First-principles data

- Si(111) with one H bonded to every outermost Si atom, etch step (*Si)SiBr3 + Br2(g) → *SiBr + SiBr4(g) (Br2 breaking the last Si-Si back bond), surface unit cell of 1.15 nm²: r2SCAN+rVV10 Si-Br distance at the transition state (a bond that the reaction forms, shorter of two) 2.87 Å, Si-Br distance at the transition state (a bond that the reaction forms, longer of two) 4.60 Å, Br–Br distance at the saddle point, bond broken by the reaction 2.47 Å, Si–Si distance at the saddle point, bond broken by the reaction 2.81 Å, minimum possible magnitude of the TS imaginary frequency 64 cm-1